DFT results

crystal  symmetry  system  theory  result
V2Mo3O12  No. 15  -  r²SCAN+U  formation energy -2.12 eV/atom
Cs2NaLi4SbTe2  No. 139  (001) facet  r²SCAN+rVV10  semilocal ionisation energy 1.33 eV; semilocal electron affinity -0.21 eV
V6Ni16Si7B  No. 225  treated as non-magnetic  r2SCAN  density 7.32 g/cm³; cohesive energy 5.22 eV/atom; states at Fermi level 0.915 per eV per atom
KBa2BiI2  No. 166  -  HSE06  calculated least direct gap 1.76 eV; calculated band gap with spin-orbit coupling 1.22 eV
Cu2SiS3  Cmc21  (010) surface  r2SCAN  surface energy 0.19 J/m2
AgNiVO4  No. 91  -  r²SCAN+rVV10  density 5.97 g/cm³; energy above competing phases 54 meV/atom; cohesive energy 5.16 eV/atom
Ti2NbAu2B4  R-3m  no spin  r2SCAN  volume 11.8 Å³/atom
AgPt2SeS2  C2/m  -  r²SCAN+rVV10  volume 19.0 Å³/atom
samarium orthotantalate  No. 15  -  r2SCAN  formation energy -3.53 eV/atom
Ba7S3F8  R-3m  -  r²SCAN+rVV10  density-of-states mass of the electrons 2.34 mₑ; density-of-states mass of the holes 8.28 mₑ; electrons' least distance to the next band, among the states near their edge 0.14 eV; electron mass in the lightest direction 0.95 mₑ; electron mass in the heaviest direction 7.30 mₑ; distance from the electrons' edge to the other spin's 0.00 eV
NaScSe2  R-3m  neutral Sc vacancy  r2SCAN  change of the net moment by a vacancy 0.00 μB
Bi2Mg4Al8Te13  No. 82  -  r²SCAN+rVV10  formation energy -0.60 eV/atom